Computed values

1. ThNF in P4/nmm: r2SCAN meta-GGA density 9.14 g/cm3, E_hull (compound itself excluded from the hull) -116 meV/atom, cohesion energy 7.00 eV atom⁻¹
2. TiRh7 in Fm-3m: r2SCAN meta-GGA width of the hyperbolic energy window 0.00 eV, C*ab 3, perceptual lightness L* 89, redness (a*) -1, b* value 3, lowest plasma energy ħω_p over all polarisations 7.11 eV
3. K4CaZnO4 in I222: HSE06 hybrid DFT calculated VBM–CBM gap 3.6 eV
4. Cs3RhClF5 in Cm: r²SCAN+rVV10 total magnetic moment per atom 0.0 Bohr magnetons per atom